Computed values

r2SCAN+D3(BJ) run on InTeI (C2/m, no. 12), neutral Te on the I site (Te_{I}), 36-atom cell finished: net spin moment of the cell = 1 μB, largest spin moment on one atom = 0.497 μB